DFT results

Crystal  Space group  Case  Functional  Remark  Result
bare C54-TiSi$_{2}$(001) slab  -  inhibitor layer of (dimethylamino)trimethylsilane (bound by SiMe3(NMe2) → SiC3H9* + C2H6N*), 1.57 nm² supercell  optB88-vdW//r²SCAN+rVV10  r2SCAN+rVV10 missed its lab check on layers' densities and losses; the slab has a lower form  stepwise reaction energy per added molecule for a coverage increase from 0 to 0.6 molecules/nm² -1.39 eV
wurtzite ZnO alloyed with Li and B at 25% and 25% of the cation sites, respectively  -  zero stress, one Zn$_{24}$Li$_{12}$B$_{12}$O$_{48}$ special quasirandom structure (SQS)  PBEsol  not checked against measurements  a lattice parameter 3.070 angstrom; unit-cell edge c 4.960 angstrom
a free-standing (110) film of 8 cation layers cut from polar orthorhombic (Pca21) ZrO2  -  polar axis c, with 1 H2O taken up on each face per 37 Å² cell  r²SCAN+rVV10  not checked against measurements  relative polar displacement (film center/bulk, along P$_{bulk}$) 90 %; magnitude of the in-plane relative cation–anion displacement in the middle of the slab 0.261 angstrom; absolute out-of-plane polar displacement of the cations with respect to the anions at mid-film 0.000 angstrom
transition state of the gas-phase reaction Zr(N(CH3)2)4 + cyclo[NHSiH2NHSiH2] → Zr(NHSiH2NHSiH2N(CH3)2)(N(CH3)2)3  -  singlet path, step 2 of 2; second reactant: a molecular model of a silazane ring of two Si; surface modeled: silicon nitride  ωB97X-D3(BJ)  -  imaginary frequency magnitude 90 1/cm; net Hirshfeld charge on the first reactant moiety 0.17 e
4H-CSi  P6$_{3}$mc  $\mathrm{N_{i}}$ defect, total magnetization (μB): 0 for q = +1, 1 for q = 0  HSE06  -  donor level (0/+) above E$_{v}$ 0.96 eV; donor level (0/+) below E$_{c}$ 2.18 eV
HfO$_{2}$ (polar orthorhombic Pca2₁) doped with Gd on 6.25% of the cation sublattice and charge-balanced by vacancies on 1.56% of O sites  -  one Hf$_{30}$Gd$_{2}$O$_{63}$ quasi-random supercell as a single-domain (001) film, equibiaxial strain of +3%, Voigt axes set with 1 on the long axis and 3 on the polarization vector counted from the fluorite structure  LDA  not checked against measurements  stiffness coefficient C11 224 GPa; stiffness coefficient C22 349 GPa; stiffness coefficient C33 329 GPa; stiffness coefficient C23 104 GPa; stiffness coefficient C13 70 GPa; stiffness coefficient C12 60 GPa
Ge  Fd$\bar{3}$m  screw-oriented perfect dislocation, slip vector 1/2⟨110⟩, dislocation line ∥ ⟨110⟩, minimum-energy core of those found, 20 Å between the two cores of the dipole  r2SCAN  not checked against measurements  minimum Voronoi atomic volume deviation from the bulk value in the core region -3.7 %; upper limit of the per-atom Voronoi volume change with respect to the perfect crystal, core region 8.5 %
amorphous Ga$_{2}$O$_{3}$  -  O atom (of a hydroxyl; neighbours Ga at 1.94 Å (which has 5 O); H at 0.971 Å; 0.97 Å from the defect) at interstitial H (charge -1; as a hydroxyl; nearest metals Ga at 2.6 Å, Ga at 2.6 Å, Ga at 2.8 Å, Ga at 2.9 Å and Ga at 3.1 Å)  LAK ΔSCF on r²SCAN geometries  a learned potential made the glass; metals trap two of the electrons, and in HSE06 such forms are almost never as stable as charge +1; includes a lasting rearrangement of the glass; without the cell's charged background, about 0.2 eV higher per unit of positive charge  O 1s core-level binding energy shift relative to the O average in the defect-free film 0.52 eV
amorphous oxide of In and Zn in the atomic ratio 5:1  -  O atom (bonded to 3 In and 1 Zn; 3.53 Å from the defect) at interstitial H (charge -1; as a hydroxyl; nearest metals In at 2.5 Å, In at 2.6 Å, In at 2.6 Å, In at 2.7 Å and In at 3.0 Å)  LAK on r²SCAN geometries  such values missed their lab check; a learned potential made the glass; it may ionize in a larger cell; metals trap two of the electrons, and in HSE06 such forms are almost never as stable as charge +1; includes a lasting rearrangement of the glass  oxygen-17 quadrupolar coupling C_Q 2.77 MHz
aqueous reaction H2O2 + H16GeSi9 (SMILES [SiH2]1[SiH]2[SiH2][SiH]3[SiH2][SiH]1[SiH2][GeH]([SiH2]2)[SiH2]3) → H2O + H16GeOSi9 (SMILES [O]1[SiH2][SiH]2[SiH2][SiH]3[SiH2][SiH]([SiH2]2)[SiH2][GeH]1[SiH2]3)  -  1 M undissociated species in pure water, implicit solvent only  PBE0-D3(BJ)/SMD//B3LYP-D4  checked against only a few measurements  free-energy change ΔG from reactants to products at 25 °C -373.7 kJ mol⁻¹
the reaction HCOOH* → CHOH* + O* on Mo(110) precovered with 6.2 O per nm²  -  1.12 nm² cell  rev-vdW-DF2  this method missed its lab check on clean surfaces' barriers; the layer rearranges into a higher form than its reference, and a lower one may exist; the barrier may be too high, as the path starts above the reactants' lowest state  activation energy (E$_{a}$) relative to the adsorbed reactant state 0.36 eV
substitutional Cl at the O site in amorphous InGaZnO$_{4}$ quenched at 3 K/ps  -  threefold O site in the pristine host with Ga at 1.84 Å and In at 2.06 and 2.12 Å, E$_{F}$ = E$_{C}$, ½Cl$_{2}$ and ½O$_{2}$ as references  HISS  a learned potential made the glass; not checked against measurements; one site in one model; the ion has left its site, so it's more like an interstitial near a neutral vacancy; includes a lasting rearrangement of the glass  formation energy in charge state -1 3.63 eV